DFT results

LuScTa2O8 in P2, #3
functional: HSE06
calculated band gap: 5.79 eV